Computed values

SevenNet-l3i5 (machine-learned potential) gives the Al_Sn defect in YScPd4Sn2 in R-3m, no. 166 (1 out of 8) an energy of substitution of -0.55 eV.

r²SCAN gives the (11-20) YRh2PdGa4 surface in R-3m, no. 166 (8.4 Å slab) a vacuum work function of 4.40 eV.

HSE06 gives the V_Te× defect (site 1 of 2) in Ag2SnGeTe4 in Fmm2, no. 42 (32-atom supercell, referenced to the pure elements) (remark: doubtful: it includes the strain energy of another functional's geometry) an E_f of 0.52 eV.

vdW-DF-cx gives Pd2In3 in P-3m1, no. 164 a density of states within about 0.4 eV of the Fermi energy of 0.280 states/eV per atom.

BEEF-vdW predicts that a neutral Hf vacancy in HfZrMoRh in P4mm (32-atom cell, from the pure elements) (remark: doubtful: it includes the strain energy of another functional's geometry) has an E_f of 4.19 eV.

PET-OMAD-S+D3(BJ) (machine-learned potential) predicts that Mo2SSe2Te in Cm, no. 8 has a heat of formation of -0.67 eV/atom.

r²SCAN predicts that Ti4VGa5 in P4/mmm, no. 123 has an a-axis length of 2.757 Å, a lattice parameter c of 19.81 Å, a volumetric mass density of 6.519 g/cm3, an average nearest-neighbor distance ⟨dNN⟩ of 2.744 Å and a closest atom–atom distance of 2.714 Å.

HSE06 predicts that the Ti_Sc defect in MgScZrIr in F-43m, no. 216 (dopant: Ti, 25%) has a calculated energy of the lowest unoccupied state relative to the highest occupied state of 0.000 eV.